{"compound": "tetragonal Ga3 Mg1 Y4", "space_group": "P4/mmm, tetragonal", "method": "LDA", "mean atomic volume [Å³/atom]": 22.0}
{"compound": "tetragonal Au3 Ge1 S4", "space_group": "I-42m, tetragonal", "method": "HSE06", "remark": "without LO-TO splitting", "highest-frequency Γ mode without LO–TO splitting [cm^-1]": 350}
{"compound": "rhombohedral Co1 Ni2 Pd1", "space_group": "R3m, rhombohedral", "system": "(0001)-plane biaxial strain: +2.4%", "method": "PET-OMat-S (machine-learned potential)", "strain energy Es [meV per atom]": 14.97, "mean biaxial stress (tension positive) [GPa]": 7.734}
{"compound": "rhombohedral Ge4 Pb1 Si3", "space_group": "R3m, rhombohedral", "method": "PET-OMAD-S (machine-learned potential)", "polycrystalline shear modulus in the Voigt-Reuss-Hill approximation [GPa]": 30.01, "Young's modulus (Voigt–Reuss–Hill average) [GPa]": 77.84, "second-order elastic constant C11 [GPa]": 107.0, "second-order elastic constant C12 [GPa]": 41.71, "second-order elastic constant C13 [GPa]": 39.35, "second-order elastic constant C33 [GPa]": 120.6}